| Formula | Functional | Remark | E_ads (vs. isolated atom, negative = bound) [eV] |
|---|---|---|---|
| Pd adatom on bare NiAl(110) | r2SCAN+rVV10 | this method missed its lab check on metal adatoms | -4.218 |